Simulation summary

1. chalcopyrite-type ZnSnP2, +1.6% uniaxial strain along [001]: DFT (PBEsol) (remark: without LO-TO splitting) top optical phonon 347 cm-1
2. MgNiO2 [I41/amd, no. 141], +1% biaxial strain in the (001) plane: MACE-MPA-0 (machine-learned potential) (remark: not the ground state) volume 9.7 Å³/atom
3. ordered Cd0.75Hg0.25S0.5Te0.5 [P3m1, no. 156]: MACE-MPA-0 (machine-learned potential) volume 31.6 Å³/atom
4. InAl2P3 [P3m1], at 1 GPa: PET-OMAD-S (machine-learned potential) volume 21.7 Å³/atom
5. ordered Mg0.8Zn0.2S [R3m, no. 160], on the lattice of Mg4ZnSe5: vdW-DF2 calculated band gap 1.69 eV
6. LaPdPt4 [Cmmm, no. 65], on the lattice of LaPdNi4: DFT (PBEsol) density of states within about 0.2 eV of the Fermi level 0.605 states/eV per atom
7. LiIrBi2O6 [R3, no. 146], -2.4% biaxial strain in the (11-20) plane: r2SCAN meta-GGA lattice constant c 13.61 Å, density 9.665 g/cm³, mean distance to the nearest neighbour 2.042 Å, shortest distance from O to its first shell of neighbours 1.964 Å, longest distance from O to its first shell of neighbours 2.047 Å, strain normal to the (11-20) plane 1.859 %
8. ScTiFe4 [F-43m, no. 216]: PET-OMat-S (machine-learned potential) bulk modulus 132 GPa
9. F [Cmce, no. 64]: rVV10 (remark: doubtful: two programs disagree under rVV10) volume 13.1 Å³/atom
10. ScZrCu2Ga2 [P-6m2, no. 187]: r2SCAN meta-GGA resistivity from phonons at 300 K (in the basal plane) 89.80 μΩ cm, resistivity from phonons at 300 K (along c) 88.04 μΩ cm, electron-phonon coupling constant λ 0.811, electrons' mean free path at 300 K 2.513 nm
11. MgCo2B2 [I4/mmm, no. 139]: RPA@r2SCAN energy of formation -0.21 eV/atom
12. Sc4PAsBiSb [P2/m]: HSE06 hybrid DFT volume 22.6 Å³/atom
13. CaCu2In [Fm-3m, no. 225]: DFT (PBEsol) energy of formation -0.13 eV/atom
14. Sn3S2Se4 [P-3m1, no. 164], +4.5% biaxial strain in the (0001) plane: HSE06+D3 strain normal to the (0001) plane -4.223 %
15. CaCuSi3 [I4mm], on the lattice of CaPtSi3: r2SCAN meta-GGA mean distance to the nearest neighbour 2.561 Å, mean distance from the Cu site to its 5 nearest neighbours 2.414 Å
16. CaPdBi [F-43m]: PET-OMAD-S (machine-learned potential) volume 24.9 Å³/atom
17. B11 TiAg, +1.6% uniaxial strain along [110]: MACE-MPA-0 (machine-learned potential) (remark: without LO-TO splitting) top optical phonon 280 cm-1
18. hexagonal Gd2O3 [P-3m1], +3.38% shear strain between [1-100] and [0001]: PBEsol+D3(BJ)+U largest spin moment on one atom 6.848 μB
19. InB4P4Sb [I-4, no. 82]: PET-OMat-S (machine-learned potential) shear modulus (Hill average) 85.10 GPa, Young's modulus (Hill average) 205.2 GPa, elastic constant C11 214.4 GPa, elastic constant C12 56.26 GPa, elastic constant C13 74.64 GPa, elastic constant C33 205.1 GPa
20. Y4In2O [I4/mmm, no. 139]: MACE-MPA-0 (machine-learned potential) volume 25.2 Å³/atom
21. Ga3NPSb [P3m1, no. 156], +0.75% shear strain between [0001] and [11-20]: r2SCAN meta-GGA mean distance to the nearest neighbour 2.213 Å, shortest distance from Sb to its first shell of neighbours 2.531 Å, longest distance from Sb to its first shell of neighbours 2.697 Å
22. Ti3RhCo2 [P4/mmm, no. 123]: PET-OMat-S (machine-learned potential) shear modulus (Hill average) 47.50 GPa, Young's modulus (Hill average) 129.5 GPa, elastic constant C11 207.7 GPa, elastic constant C12 108.8 GPa, elastic constant C13 148.7 GPa, elastic constant C33 205.1 GPa
23. cuprite (Cu2O), +1.5% shear strain between [110] and [001]: SOGGA energy relative to the unstrained cell 0.033 meV/atom, shear stress 0.035 GPa
24. Cs4MoWO4S4 [C2]: HSE06 hybrid DFT energy of formation -1.64 eV/atom
25. Heusler NbRu2Al, +1% uniaxial strain along [111]: AM05 density of states within about 0.2 eV of the Fermi level 0.082 states/eV per atom, energy relative to the unstrained cell 1.335 meV/atom, uniaxial stress, positive in tension 3.038 GPa
26. CaPdZnGa2 [I-4m2, no. 119]: PET-OMat-S (machine-learned potential) volume 19.6 Å³/atom
27. MgYZn2Ga [I-4m2, no. 119], on the lattice of MgYZn2Pb: r2SCAN meta-GGA mean distance to the nearest neighbour 2.736 Å, mean distance from the Ga site to its 8 nearest neighbours 2.883 Å
28. WRuNi2 [I-4m2]: r2SCAN meta-GGA phonon-limited resistivity at 300 K 19.4 μΩ cm
29. Ta10MoW [C2/m], +1.5% biaxial strain in the (001) plane: r2SCAN meta-GGA (remark: without LO-TO splitting) top optical phonon 204 cm-1
30. In7N2P4As [R3m, no. 160], -2.25% uniaxial strain along [11-20]: r2SCAN meta-GGA mean transverse strain 0.657 %
31. Pt2AlGe [Pmc21, no. 26]: rMS-RPBEl (remark: doubtful: the cell and its end members may not have kept one structure) energy of mixing from PtGe and PtAl in the Pnma structure -17.28 meV/atom
32. CaMgSe2 [P4/mmm, no. 123], -1% biaxial strain in the (100) plane: B3LYP calculated smallest direct gap 2.684 eV